OFR2 run on MnPd (P4/mmm) finished: net moment = 0.00 μB/atom
DFT (r2SCAN) run on Zn2Ni2PtCoTi2 (C222, no. 21) finished: volume = 12.8 Å³/atom
DFT (LDA) run on HgCd2Mg3Te6 (P3m1, no. 156) (remark: doubtful: it includes the strain energy of another functional's geometry) finished: energy of formation = -0.55 eV/atom
DFT (LDA) run on Sb2S2Se (R-3m, no. 166) (remark: without LO-TO splitting) finished: top optical phonon = 275 cm-1